Within DFT (PBEsol), a two-dimensional crystal of Sn2HfTe5Se (remark: doubtful) is found to have a WF of 5.4 eV.
Al9Nb2Ti [#12] was studied in PET-OMat-S (machine-learned potential), where its lowest zone-centre optic mode frequency (negative when imaginary) equals 139.3 cm⁻¹.